1. ZnB2C8N8, neutral C vacancy (site 1 of 2) in a sheet, 19-atom cell: r²SCAN (remark: doubtful: two programs disagree under PBEsol) largest spin moment on one atom 1.272 μB
2. rock-salt CrN (Fm-3m), (001) surface, 6.1 Å film: HSE03 (remark: not the ground state) largest spin moment on one atom 2.924 μB
3. YbFe2 (P63/mmc), (10-10) surface, 8.6 Å film: PBEsol largest spin moment on one atom 2.252 μB
4. Cu$_2$AgNi (R3m, #160): PBEsol (remark: doubtful) largest spin moment on one atom 0.246 μB
5. TaLi$_7$O$_6$ (R3, #146), Si substitutional on Li (site 3 of 3), 3.57% Si: r²SCAN+rVV10 (remark: doubtful: differences from other cells or methods may come from unequal k-meshes, smearings or other settings) largest spin moment on one atom 0.359 μB
6. CoMnTiGe (F$\bar{4}$3m, #216), Ga substitutional on Ge, 1 in 8: r²SCAN (remark: doubtful) largest spin moment on one atom 0.061 μB
7. trirutile VTa$_2$O$_6$: r²SCAN (remark: not the ground state) largest spin moment on one atom 2.213 μB
8. AlIn$_3$As$_4$ (Pm, #6), Cd substitutional on Al (site 1 of 2), 1 in 4: HISS largest spin moment on one atom 0.092 μB
9. CuGdO$_2$, (11$\bar{2}$0) thin film, about 7 Å thick (on the ordered crystal's own axes): PBEsol largest spin moment on one atom 6.819 μB
10. W$_6$Mg$_{12}$O$_{29}$N (Cm, #8): vdW-DF2 largest spin moment on one atom 0.492 μB
11. Fe3Pt4Ni2 (C2/m), (100) surface, 7.8 Å film: PBEsol (remark: doubtful: the result may have an error that comes from the set-up or the analysis) largest spin moment on one atom 3.070 μB
12. FeMg$_2$O$_4$ (I4$_1$/amd, #141): M06-SX largest spin moment on one atom 3.788 μB
13. Ga$_4$Eu (I4/mmm, #139), (100)-oriented surface, 6.5 Å film: r²SCAN largest spin moment on one atom 6.940 μB
14. Rb2MnI6 (Fm-3m): r²SCAN+rVV10 largest spin moment on one atom 3.725 μB
15. MnKCsCl$_4$Br$_2$ (I$\bar{4}$m2, #119): WC largest spin moment on one atom 2.821 μB
16. Cs2NaTiF6 (Fm-3m), (110) surface, 9.3 Å film: PBEsol largest spin moment on one atom 0.865 μB
17. NiSrF$_4$ (Cmc2$_1$, #36), (010)-oriented surface, 7.2 Å film: HISS (remark: not the ground state) largest spin moment on one atom 1.810 μB
18. NiSb$_{15}$Te$_{12}$ (Cm, #8): r²SCAN (remark: doubtful) largest spin moment on one atom 0.156 μB
19. Eu$_2$CN$_2$Cl$_2$ (C2/m, #12), (100)-oriented surface, 9.4 Å film: PBEsol largest spin moment on one atom 6.750 μB
20. MnScCsBr$_6$ (P312, #149), (11$\bar{2}$0)-oriented surface, 13.6 Å film: HSE06 largest spin moment on one atom 4.669 μB
21. CrFCl$_2$ (Immm, #71): LDA largest spin moment on one atom 2.971 μB
22. MnPbNa$_2$Br$_6$ (R3, #146): r²SCAN+rVV10 largest spin moment on one atom 4.598 μB
23. Mn2CoGe (P4/mmm): HSE06 largest spin moment on one atom 3.648 μB
24. Ba4OBr6 (P63mc), Y substituting for Ba (10-fold site), 1 in 16: HSE06 (remark: doubtful: two programs disagree under PBEsol) largest spin moment on one atom 0.133 μB
25. stannite-type InMn$_2$CuSe$_4$ (I$\bar{4}$2m, #121): rev-vdW-DF2 largest spin moment on one atom 4.057 μB
26. ZrNiF$_6$ (R$\bar{3}$, #148): HLE16 largest spin moment on one atom 1.693 μB
27. MoSc$_2$MgO$_6$ (R3, #146): TM largest spin moment on one atom 1.555 μB
28. 1:2 ordered perovskite Ta$_2$CoBa$_3$O$_9$: r²SCAN+rVV10 largest spin moment on one atom 2.669 μB
29. CrRbCs$_2$F$_6$ (Fm$\bar{3}$m, #225): r²SCAN+rVV10 largest spin moment on one atom 2.545 μB
30. NbOBrI2 (C2), neutral I vacancy (site 1 of 2), 30-atom cell: optPBE-vdW (remark: doubtful: differences from other cells or methods may come from unequal k-meshes, smearings or other settings) largest spin moment on one atom 0.318 μB
31. Lu$_2$SiO$_5$ (P2$_1$/c, #14), Nb substitutional on Lu (site 2 of 2), 1 in 8: r²SCAN (remark: doubtful: two programs disagree under PBEsol) largest spin moment on one atom 1.166 μB
32. VH$_4$O$_2$Cl$_2$ (C2/m, #12): rev-vdW-DF2+U (remark: not the ground state) largest spin moment on one atom 2.715 μB